First-principles data

Calculations on Ta3Co3GaSn2 (space group Imm2) with r2SCAN meta-GGA yield a volume of 16.8 Å³/atom.
With r2SCAN meta-GGA, we obtain for AlPaBr6Cl2 (space group Pm) a theoretical density of 3.76 g cm⁻³, an E_compound − E_competing phases of 37 meV/atom and an E_coh of 3.63 eV atom⁻¹.
Calculations on Pb16PdZr4Ti11O48 (space group Fmm2) with r²SCANh yield a computed band gap E_g of 2.32 eV.
With r2SCAN meta-GGA, we obtain for TbScFe2Si4 (space group P2_1/m) a theoretical density of 5.72 g cm⁻³ and a DOS at E_F of 0.334 per eV per atom.
Calculations on Hf2GeAsS4 (space group P-3m1) with the study of doping limits (r²SCAN+rVV10, against HSE06's band edges) yield a p-type dopability limit above the valence band edge of -0.09 eV and a depth of the n-type pinning level below the bottom of the conduction band of -0.48 eV.
Calculations on MgNiCu2Sb2 (space group I212121) with r²SCAN+rVV10 yield a theoretical density of 7.14 g cm⁻³, an E_compound − E_competing phases of 78 meV/atom, an E_coh of 3.61 eV atom⁻¹ and a DOS at E_F of 0.38 per eV per atom.
Calculations on MgAl4As4Te (space group Cmc2_1) with HSE06 hybrid DFT yield a computed minimum vertical gap between the valence and conduction bands of 2.26 eV and a bandgap calculated with spin–orbit coupling (SOC) of 2.13 eV.
Calculations on La3GaHf5Se3S10 (space group C2/m) with GGA-PBEsol yield a volume of 22.2 Å³/atom.
Calculations on Sr2Y2Sc6In4O3 (space group I4/mmm) with r2SCAN meta-GGA yield a net magnetic moment μ of 0.00 Bohr magnetons per atom.
With r²SCAN+rVV10, we obtain for K6Bi2O (space group Amm2) a net magnetic moment μ of 0.00 Bohr magnetons per atom.
Calculations on GeTe3O8 (space group Ia-3) (carriers: electrons) with HSE06 with spin-orbit coupling where it matters, over all directions yield an electron effective mass of 1.14 m0.
Calculations on NaLi5MgTe4 (space group P2_1/m) with optB86b-vdW yield a net magnetic moment μ of 0.00 Bohr magnetons per atom.